Computed values

Crystal & Space group & System & Functional & Remark & Result \\
\hline
scandium zirconium nitride (Sc2ZrN3) & Immm & under uniaxial strain of -0.5% in the [010] direction & DFT-r2SCAN & - & lattice constant a 3.206 Å; lattice constant b 4.494 Å; lattice constant c 9.615 Å; density 5.350 g/cm³; mean distance to the nearest neighbour 2.247 Å; shortest distance from N to its first shell of neighbours 2.247 Å \\
NbMoN & P31m & - & TM & - & density of states within about 0.2 eV of the Fermi level 0.627 states/eV per atom \\
silver gold cobalt oxide (Ag2AuCoO4) & Pm & with the lattice vectors of Na2AuCoO4 & DFT (LDA) & - & net moment 0.00 μB/atom \\
Ba2LaTaO6 & C2/m & at 2.5 GPa & ωB97X & - & computed smallest direct gap 10.39 eV \\
lead tin zinc sulfide (PbSn2ZnS4) & Cm & - & r2SCAN+SOC & - & computed band gap 1.24 eV \\
Hg3SeTe2 & P3m1 & - & mBJ & - & computed band gap 0.00 eV \\
Cu2ZnGeTe4 & I-42m & under uniaxial strain of +1.5% in the [100] direction & WC & - & volume 27.0 Å³/atom \\
Be2Hg2Se3Te & R3m & - & DFT-HSE06 & doubtful: the gap is so narrow that the bands may be inverted & hole mass (harmonic mean over directions) 0.138 m_e \\